* hexagonal TaWSi2 (No. 187): PBEsol lowest optical phonon at the zone centre (negative if imaginary) 128.6 cm⁻¹
* MoWS2Se2, 2D slab, under an in-plane biaxial strain of +2.25%: r2SCAN lowest optical phonon at the zone centre (negative if imaginary) 112.6 cm⁻¹